At the SevenNet-0 (machine-learned potential) level, cubic Cu3AsTe4 (No. 215) (external pressure of 0.5 GPa) shows a lowest zone-centre optic mode frequency (negative when imaginary) of 29.58 1/cm.
At the r2SCAN+rVV10 level, rhombohedral Ge3Sb2SeTe5 (No. 160) shows a lowest zone-centre optic mode frequency (negative when imaginary) of 26.45 1/cm.
According to rev-vdW-DF2, hexagonal SiS2 (No. 182) has a lowest zone-centre optic mode frequency (negative when imaginary) of -179.9 1/cm.
At the PET-MAD-S 1.6 (machine-learned potential) level, hexagonal Nb5Zn (No. 189) shows a lowest zone-centre optic mode frequency (negative when imaginary) of 22.05 1/cm.
According to PBEsol+D3, rhombohedral COS (No. 160) has a lowest zone-centre optic mode frequency (negative when imaginary) of 136.1 1/cm.
According to DFT (PBEsol), cubic Co3NiFe4 (No. 229) has a lowest zone-centre optic mode frequency (negative when imaginary) of -58.12 1/cm.
According to DFT (r2SCAN), triclinic AuInTe2 (No. 1) has a lowest zone-centre optic mode frequency (negative when imaginary) of 21.57 1/cm.
At the DFT (PBEsol) level, orthorhombic TiCu3 (No. 59) (uniaxial strain ∥ [010]: -3%) shows a lowest zone-centre optic mode frequency (negative when imaginary) of 112.8 1/cm.
According to PET-OMAD-S (machine-learned potential), tetragonal Ag2CuAsTe4 (No. 82) (-1% (110) biaxial strain) has a lowest zone-centre optic mode frequency (negative when imaginary) of 16.30 1/cm.
According to PET-OMAD-S (machine-learned potential), trigonal Ta2ZrTiN4 (No. 156) has a lowest zone-centre optic mode frequency (negative when imaginary) of 95.07 1/cm.
According to PET-OMAD-S+D3(BJ) (machine-learned potential), α-PbO2 (Pbcn) (+1% uniaxial strain along [100]) has a lowest zone-centre optic mode frequency (negative when imaginary) of 67.15 1/cm.
At the PET-OMAD-S (machine-learned potential) level, monoclinic CdPbSn2S3Se (No. 6) (same cell size and shape as PbGeSn2S3Se) shows a lowest zone-centre optic mode frequency (negative when imaginary) of 43.48 1/cm.